Simulation summary

compound  space group  functional  result
CuNbS3  Pnma  DFT-HSE06  computed least direct gap 1.03 eV; computed band gap with spin-orbit coupling 1.01 eV
AuBiK2  Cmcm  r2SCAN with spin–orbit coupling  valence spin splitting 0.00 meV; valence spin splitting coefficient α 0.00 eV Å; conduction spin splitting 0.00 meV; conduction spin splitting coefficient α 0.00 eV Å